Simulation summary

Ni₂InSn₂ (space group P3m1)
functional: WC
theoretical E_gap: 0.0 eV

ordered W₂.₅Mo₀.₅Ni (space group P-4m2)
functional: HSEsol
theoretical E_gap: 0.0 eV

RbVBr3 (space group P63/mmc), +1.5% uniaxial strain along [1-100], other dimensions held
functional: PBEsol
theoretical E_gap: 0.2 eV

Co₃CuSn₄ (space group P3m1)
functional: HSE06
theoretical E_gap: 0.0 eV

La₃Zn₂In₄ (space group C2/m)
functional: vdW-DF3-opt1
theoretical E_gap: 0.0 eV

BaMg₂AsBi (space group P3m1), Cm order with 50% unlike pairs
functional: AM05
theoretical E_gap: 0.5 eV

CaMg₂Ir (space group Cmcm)
functional: HSE12s
theoretical E_gap: 0.0 eV

La3YLu2O9 (space group P3m1), -3% biaxial strain in the (10-10) plane
functional: HSEsol
theoretical E_gap: 5.1 eV